MgZn3Se4 (P-43m), Ba on Zn's site, an ordered alloy by HSE06 -> nearest-neighbour Ba–Se distance, charge state +1 2.95 Å, off-center distance of the Ba dopant, charge state +1 0.75 Å, nearest-neighbour Ba–Se distance, charge state 0 2.98 Å, off-center distance of the Ba dopant, charge state 0 0.10 Å